First-principles data

LDA gives WPt2 (I4/mmm) (remark: doubtful: the average over energy may be far from the value at the Fermi level itself, and can even change the other way) an electronic density of states near the Fermi level (within about 0.2 eV) of 0.573 states/eV per atom.
GGA-PBEsol predicts that TiVGe (P4/nmm) has an electronic density of states near the Fermi level (within about 0.2 eV) of 0.539 states/eV per atom, a c11 of 188.0 GPa, a c12 of 196.7 GPa, a c13 of 93.86 GPa, a c33 of 335.8 GPa and a c44 of 91.46 GPa.
LDA predicts that Sc3ZnGa2 (P4/mmm) has an electronic density of states near the Fermi level (within about 0.2 eV) of 0.598 states/eV per atom.
r2SCAN+SOC predicts that SrPdSb (P6_3/mmc) has an electronic density of states near the Fermi level (within about 0.2 eV) of 0.746 states/eV per atom.
r²SCAN predicts that ZrAgAl (P-6m2) (under uniaxial strain of +0.75% in the [0001] direction) has an electronic density of states near the Fermi level (within about 0.2 eV) of 0.568 states/eV per atom, an average Fermi velocity of 4.171 10⁵ m/s, an energy relative to the unstrained structure of 0.234 meV/atom and a uniaxial stress (tension positive) of 0.762 GPa.
r²SCAN gives AlB2-type ScZn2 ((0001)-plane biaxial strain: -3%, cell clamped out of plane) an electronic density of states near the Fermi level (within about 0.2 eV) of 0.541 states/eV per atom, an average Fermi velocity of 5.483 10⁵ m/s, an energy relative to the unstrained structure of 25.32 meV/atom and a mean in-plane stress (negative in compression) of -8.633 GPa.
rVV10 gives NbZr3 (Pmm2) an electronic density of states near the Fermi level (within about 0.2 eV) of 1.175 states/eV per atom and an average Fermi velocity of 3.423 10⁵ m/s.
vdW-DF-cx gives Cr3B4 (Immm) an electronic density of states near the Fermi level (within about 0.2 eV) of 0.643 states/eV per atom.
r²SCAN predicts that ZrZn2 (P6_3/mmc) has an electronic density of states near the Fermi level (within about 0.2 eV) of 0.311 states/eV per atom, an intraband plasma frequency ω_p (isotropic average) of 3.202 eV, an in-plane Drude plasma frequency of 3.310 eV, a c-axis Drude plasma frequency of 2.974 eV, a product of resistivity and electron mean free path, averaged over directions of 23.33 10⁻¹⁶ Ω m² and a basal-plane resistivity scaling figure of merit (ρ_0λ) of 21.19 10⁻¹⁶ Ω m².
optB88-vdW predicts that Nb3W (Pm-3n) (sheared by +2.25% between the [001] and [110] axes) has an electronic density of states near the Fermi level (within about 0.2 eV) of 1.228 states/eV per atom, an energy relative to the unstrained structure of -0.266 meV/atom and a shear stress of -0.082 GPa.
r²SCAN gives RuNiPt2 (Fm-3m) an electronic density of states near the Fermi level (within about 0.2 eV) of 1.050 states/eV per atom, an average Fermi velocity of 3.163 10⁵ m/s, a spin polarisation of the electronic states near the Fermi level of -13.22 % and a maximum local spin moment of 1.827 μB.
optB88-vdW predicts that CsCl-type RhIn (remark: doubtful: the average over energy may be far from the value at the Fermi level itself, and can even change the other way) has an electronic density of states near the Fermi level (within about 0.2 eV) of 0.652 states/eV per atom.
SOGGA gives CaAg4P2 (Cmmm) (5 GPa) an electronic density of states near the Fermi level (within about 0.2 eV) of 0.236 states/eV per atom.
LAK predicts that Nb2SnS6 (P-3m1) has an electronic density of states near the Fermi level (within about 0.2 eV) of 0.476 states/eV per atom.
r²SCAN predicts that Si5C (P3m1) (6 GPa) has an electronic density of states near the Fermi level (within about 0.2 eV) of 0.101 states/eV per atom.
MS-PBEl predicts that CaNiZn (Imma) has an electronic density of states near the Fermi level (within about 0.2 eV) of 0.601 states/eV per atom.
r2SCAN+SOC gives TiTa4 (R-3m) (-3.6% (0001) biaxial strain) an electronic density of states near the Fermi level (within about 0.2 eV) of 1.462 states/eV per atom, an energy relative to the unstrained structure of 42.77 meV/atom and a mean in-plane stress (negative in compression) of -10.96 GPa.
HSE gives MoCoRh5Pb (Pmmm) an electronic density of states near the Fermi level (within about 0.2 eV) of 0.436 states/eV per atom.
r²SCAN gives AgAl4 (I4/m) an electronic density of states near the Fermi level (within about 0.2 eV) of 0.324 states/eV per atom.
TM predicts that AuSnSb2 (Cmmm) (2 GPa) (remark: doubtful) has an electronic density of states near the Fermi level (within about 0.2 eV) of 0.431 states/eV per atom.
r2SCAN+SOC gives ZrPt2Ga (P6_3/mmc) an electronic density of states near the Fermi level (within about 0.2 eV) of 0.437 states/eV per atom.
vdW-DF3-opt2 predicts that Cu2AgB (R3m) (using the Pd2AgB cell parameters) has an electronic density of states near the Fermi level (within about 0.2 eV) of 0.357 states/eV per atom and an average Fermi velocity of 6.865 10⁵ m/s.
r²SCAN gives Sc4SiSeS2 (P2/m) an electronic density of states near the Fermi level (within about 0.2 eV) of 0.388 states/eV per atom.
r²SCAN gives WNb2Al (P4/mmm) an electronic density of states near the Fermi level (within about 0.2 eV) of 0.645 states/eV per atom, an average Fermi velocity of 3.216 10⁵ m/s, an intraband plasma frequency ω_p (isotropic average) of 3.792 eV, an in-plane Drude plasma frequency of 4.128 eV, a c-axis Drude plasma frequency of 3.009 eV and a product of resistivity and electron mean free path, averaged over directions of 13.92 10⁻¹⁶ Ω m².
GGA-PBEsol predicts that Cd4LaY (F-43m) (using the Mg4LaY cell parameters) has an electronic density of states near the Fermi level (within about 0.2 eV) of 0.992 states/eV per atom.
AM05 gives VCuAl (P4/nmm) an electronic density of states near the Fermi level (within about 0.2 eV) of 0.502 states/eV per atom.
r²SCAN gives Ni8SnGe (C2/m) (remark: doubtful) an electronic density of states near the Fermi level (within about 0.2 eV) of 0.943 states/eV per atom.
LDA (VWN) gives YTi2N3 (I4/mmm) (on the lattice of YZr2N3) an electronic density of states near the Fermi level (within about 0.2 eV) of 0.469 states/eV per atom.
r2SCAN+SOC gives Hf2TaN (Cmmm) an electronic density of states near the Fermi level (within about 0.2 eV) of 0.389 states/eV per atom.
GGA-PBEsol gives Sr2NiP (Amm2) an electronic density of states near the Fermi level (within about 0.2 eV) of 0.734 states/eV per atom, an average Fermi velocity of 2.370 10⁵ m/s, a shear modulus (VRH average) of 22.27 GPa, a Hill-averaged Young's modulus of 56.80 GPa, an intraband plasma frequency ω_p (isotropic average) of 2.556 eV and a product of resistivity and electron mean free path, averaged over directions of 22.14 10⁻¹⁶ Ω m².
vdW-DF-cx gives SnCu (Cmcm) an electronic density of states near the Fermi level (within about 0.2 eV) of 0.370 states/eV per atom, an average Fermi velocity of 10.12 10⁵ m/s and a ΔE (vs. P63/mmc phase) of 45.72 meV/atom.
SCAN predicts that Sc6Ga2N (Fm-3m) (+0.5% (001) biaxial strain) has an electronic density of states near the Fermi level (within about 0.2 eV) of 0.904 states/eV per atom.